Computed values

- δ-Ni₂Si(100) slab in which one Ni atom 0.7 Å below the Ni-terminated surface is replaced by Sc, axes b < a < c, Sc relaxes off the site: rev-vdW-DF2 (remark: this method missed its lab check on pure metals; run without spin, though it may be magnetic; reference state: a whole plane shifted sideways, so it may depend on the slab's size) energy of the impurity at this site relative to the same kind of site 3.8 Å deep (negative means more stable here) -0.92 eV
- amorphous multicomponent oxide with In, Ga and Zn cations in a mole ratio of 1:2:1, O atom (neighbours Ga at 1.86 Å (which has 4 O), Ga at 1.88 Å (4 O), Zn at 1.90 Å (3 O); 2.85 Å from the defect) at an O vacancy (charge +2; the missing O was bonded to 1 In, 1 Ga and 2 Zn; nearest metals Ga at 2.5 Å, In at 2.6 Å, Zn at 2.6 Å, Zn at 3.4 Å and Ga at 3.5 Å): HSE06 ΔSCF on r²SCAN geometries (remark: not checked against measurements; a learned potential made the glass; without the cell's charged background, about 0.2 eV higher per unit of positive charge) XPS chemical shift ΔE_b of the O 1s level relative to its mean in the defect-free film 1.06 eV
- Co(Me-amd)2 adsorbed on Co/Si-terminated CoSi(100) precovered with 3.8 I per nm², 1.56 nm² cell, Me-amd: N,N'-dimethylacetamidinate: rev-vdW-DF2 (remark: the search may have missed a lower arrangement of the layer) minimum bond length from adsorbed-species cobalt to surface silicon 2.21 Å, shortest Co-Co bond length at the adsorbate/surface interface 2.51 Å, minimum bond length from adsorbed-species nitrogen to surface cobalt 1.95 Å, minimum bond length from adsorbed-species nitrogen to surface silicon 1.85 Å, r_max(Co–N), adsorbate-internal bonds 2.21 Å, r_max(C–N), adsorbate-internal bonds 1.48 Å
- Os (No. 194), substitutional chromium dopant: PBEsol on r²SCAN geometries magnetic moment on the Cr atom 0 μB
- tungsten-doped Ga₂O₃ in the α (R-3c) phase (W on 3.12% of Ga sites, 1.3×10²¹ W atoms per cm³), periodic array of neutral dopants, at the undoped r2SCAN lattice, site symmetry 3, no spin-orbit coupling: LAK on r²SCAN geometries (remark: not checked against measurements) centroid of the minority-spin W d resonance in the conduction band, measured from the valence band maximum 6.76 eV, E − E_V at the bottom of the minority-spin W d conduction-band level 6.65 eV, top of the minority-spin W d level in the conduction band above the valence band edge 6.89 eV, occupation of the minority-spin W d state in the CB 0.0 %, W character of the minority-spin W d resonance in the conduction band 61 %
- amorphous multicomponent oxide with In, Ga and Zn cations in a mole ratio of 3:2:1, In atom (bonded to 5 O and 2 H; to 6 O without the defect; 1.96 Å from the defect) at an O vacancy holding two H (charge 0; as two H on metals; the missing O was bonded to 2 In and 1 Ga; nearest metals Ga at 2.0 Å, In at 2.0 Å, In at 2.2 Å, Ga at 3.2 Å and Ga at 3.4 Å): LAK on r²SCAN geometries (remark: such values missed their lab check, which had only other elements; a learned potential made the glass) ¹¹⁵In NQCC (C_Q) -154 MHz
- Ge, titanium interstitial, at the measured lattice, charge +1, spin 3/2, about Td symmetry, nucleus: Ge with 4 Ge at 2.43 to 2.45 Å, 5.0 Å from the atom with the most spin, mean of 4 alike: r²SCAN on HSE06 geometries (remark: the isotropic part lacks core polarization) a_iso(⁷³Ge) -6.95 MHz, ⁷³Ge anisotropic hf coupling A_aniso (A∥ = A_iso + 2A_aniso) 0.03 MHz
- amorphous multicomponent oxide with In, Ga and Zn cations in a mole ratio of 3:1:1, O atom (bonded to 2 In, 1 Ga and 1 Zn at 2.00 to 2.29 Å), defect-free, quenched sample 8: HSE06 on r²SCAN geometries (remark: such values missed their lab check; a learned potential made the glass) ¹⁷O quadrupolar coupling constant C_Q 2.81 MHz